With r2SCAN, we obtain for Mg4Rh2GaAl (P-6m2) a modulus of the aluminum nuclear quadrupole coupling e²Qq/h of 16.3 MHz and a highest Al NQR frequency of 4.90 MHz.
Calculations on EuIBr (Pnma) with r2SCAN+rVV10 yield a modulus of the iodine nuclear quadrupole coupling e²Qq/h of 147 MHz, a highest I NQR frequency of 44.1 MHz, an electric field gradient Vzz at Br of 5.22 ×10²¹ V/m², a ηQ(Br) of 0.24, a modulus of the bromine nuclear quadrupole coupling e²Qq/h of 39.0 MHz and a highest Br NQR frequency of 19.7 MHz.
Calculations on cubic K4Al3Si3O12 (P-43n) with r2SCAN yield a modulus of the aluminum nuclear quadrupole coupling e²Qq/h of 1.11 MHz, a highest Al NQR frequency of 0.334 MHz, an electric field gradient Vzz at Si of 0.22 ×10²¹ V/m², a ηQ(Si) of 0.00, an electric field gradient Vzz at O of 6.59 ×10²¹ V/m² and a ηQ(O) of 0.10.
Calculations on orthorhombic Li2ZrSe2S (Immm) with r2SCAN yield a modulus of the sulfur nuclear quadrupole coupling e²Qq/h of 5.35 MHz and a highest S NQR frequency of 2.67 MHz.
With r2SCAN, we obtain for monoclinic MgPd2Zn3 (C2/c) a modulus of the palladium nuclear quadrupole coupling e²Qq/h of 40.8 MHz and a highest Pd NQR frequency of 11.3 MHz.
Calculations on orthorhombic Ba2GdInS5 (Cmc2_1) with r2SCAN+rVV10 yield a modulus of the indium nuclear quadrupole coupling e²Qq/h of 217 MHz and a highest In NQR frequency of 34.3 MHz.
With r2SCAN, we obtain for rhombohedral SrPdGa2 (R-3m) a modulus of the palladium nuclear quadrupole coupling e²Qq/h of 80.4 MHz, a highest Pd NQR frequency of 24.1 MHz, an electric field gradient Vzz at Ga of 6.95 ×10²¹ V/m², a ηQ(Ga) of 0.00, a modulus of the gallium nuclear quadrupole coupling e²Qq/h of 28.7 MHz and a highest Ga NQR frequency of 14.4 MHz.
With r2SCAN, we obtain for Ba2AuGa2 (C2/c) a modulus of the gallium nuclear quadrupole coupling e²Qq/h of 17.3 MHz and a highest Ga NQR frequency of 9.60 MHz.
With r2SCAN, we obtain for orthorhombic SrCa4Mg2 (Cmmm) a modulus of the magnesium nuclear quadrupole coupling e²Qq/h of 5.60 MHz and a highest Mg NQR frequency of 1.67 MHz.
With r2SCAN, we obtain for tetragonal Ta4Nb4Pt (I4/mmm) a modulus of the niobium nuclear quadrupole coupling e²Qq/h of 40.0 MHz and a highest Nb NQR frequency of 6.66 MHz.
Calculations on monoclinic TiPt2Cu2 (C2/m) with r2SCAN yield a modulus of the copper nuclear quadrupole coupling e²Qq/h of 6.96 MHz and a highest Cu NQR frequency of 3.88 MHz.
With r2SCAN+rVV10, we obtain for rhombohedral SrLaPS (R3m) a modulus of the sulfur nuclear quadrupole coupling e²Qq/h of 1.42 MHz and a highest S NQR frequency of 0.710 MHz.
With r2SCAN+rVV10, we obtain for orthorhombic Cs2CrTiS4 (Fddd) a modulus of the chromium nuclear quadrupole coupling e²Qq/h of 13.8 MHz, a highest Cr NQR frequency of 7.85 MHz, an electric field gradient Vzz at Ti of 3.88 ×10²¹ V/m², a ηQ(Ti) of 0.65, a modulus of the titanium nuclear quadrupole coupling e²Qq/h of 23.2 MHz and a highest Ti NQR frequency of 4.74 MHz.
Calculations on tetragonal Ca2Pd3CuAl4 (P-4m2) with r2SCAN yield a modulus of the copper nuclear quadrupole coupling e²Qq/h of 18.2 MHz and a highest Cu NQR frequency of 9.11 MHz.
Calculations on C12H12BrNO5 (P21) with r2SCAN+rVV10 yield a modulus of the bromine nuclear quadrupole coupling e²Qq/h of 554 MHz and a highest Br NQR frequency of 278 MHz.
With r2SCAN, we obtain for Cs2NaAmF6 (Fm-3m) a modulus of the sodium nuclear quadrupole coupling e²Qq/h of 0.180 MHz, a highest Na NQR frequency of 0.090 MHz, an electric field gradient Vzz at F of 1.38 ×10²¹ V/m² and a ηQ(F) of 0.14.
Calculations on Ba3Sr2Ca2 (C2/m) with r2SCAN yield a modulus of the calcium nuclear quadrupole coupling e²Qq/h of 1.02 MHz and a highest Ca NQR frequency of 0.218 MHz.
Calculations on tetragonal AlCrTaO6 (P4_2nm) with r2SCAN+U yield a modulus of the chromium nuclear quadrupole coupling e²Qq/h of 31.5 MHz, a highest Cr NQR frequency of 16.0 MHz, an electric field gradient Vzz at Ta of 15.6 ×10²¹ V/m², a ηQ(Ta) of 0.27, a modulus of the tantalum nuclear quadrupole coupling e²Qq/h of 1197 MHz and a highest Ta NQR frequency of 255 MHz.
Calculations on Sc4PtCu2Al (R-3m) with r2SCAN yield a modulus of the aluminum nuclear quadrupole coupling e²Qq/h of 2.90 MHz and a highest Al NQR frequency of 0.870 MHz.
With r2SCAN, we obtain for monoclinic BaLuF5 (C2/c) a modulus of the lutetium nuclear quadrupole coupling e²Qq/h of 981 MHz and a highest Lu NQR frequency of 197 MHz.
Calculations on MoCoZn2 (P4mm) with r2SCAN yield a modulus of the cobalt nuclear quadrupole coupling e²Qq/h of 20.5 MHz and a highest Co NQR frequency of 4.39 MHz.
Calculations on tetragonal Ca2CuF6 (P4_2/mnm) with r2SCAN+U yield a modulus of the copper nuclear quadrupole coupling e²Qq/h of 163 MHz and a highest Cu NQR frequency of 82.1 MHz.
Calculations on monoclinic PdInBi3 (C2/m) with r2SCAN+rVV10 yield a modulus of the indium nuclear quadrupole coupling e²Qq/h of 292 MHz and a highest In NQR frequency of 48.0 MHz.
With r2SCAN+rVV10, we obtain for monoclinic NaTaOCl4 (C2) a modulus of the tantalum nuclear quadrupole coupling e²Qq/h of 4509 MHz, a highest Ta NQR frequency of 966 MHz, an electric field gradient Vzz at O of -0.87 ×10²¹ V/m², a ηQ(O) of 0.63, a modulus of the oxygen nuclear quadrupole coupling e²Qq/h of 0.542 MHz and a highest O NQR frequency of 0.152 MHz.